{"formula": "individual W adatom on Cu(110) at +3% (tensile) in-plane biaxial strain", "xc": "RPBE", "remark": "not checked against measurements; the adatom is metastable, as it's lower once it enters or rearranges the surface; functionals disagree on its spin", "second-lowest directional hopping barrier for surface diffusion [eV]": 1.558, "E_exch, barrier for swapping with a top-layer atom [eV]": 0.094}
{"formula": "lone Fe atom adsorbed on H-covered Si(100)-2×1 (two H per dimer, one on each Si atom)", "xc": "DFT (PBEsol)", "remark": "the same calculation in r2SCAN+rVV10 missed its lab check on barriers; the adatom is metastable, as it's lower once it enters or rearranges the surface; it may sink or react before it hops; it lies within the top layers, so is no ordinary adatom", "second-lowest directional hopping barrier for surface diffusion [eV]": 1.570}
{"formula": "Si monomer on bare InP(110)", "xc": "r2SCAN+rVV10", "remark": "this method missed its lab check on barriers; the adatom is metastable, as it's lower once it enters or rearranges the surface; a lower route may have been missed", "second-lowest directional hopping barrier for surface diffusion [eV]": 0.786}
{"formula": "a single Y adatom on bare anatase TiO2(101)", "xc": "DFT (PBEsol)", "remark": "the same calculation in r2SCAN+rVV10 missed its lab check on barriers; the adatom is metastable, as it's lower once it enters or rearranges the surface; it may sink or react before it hops; the saddle lies beneath the surface", "second-lowest directional hopping barrier for surface diffusion [eV]": 2.744}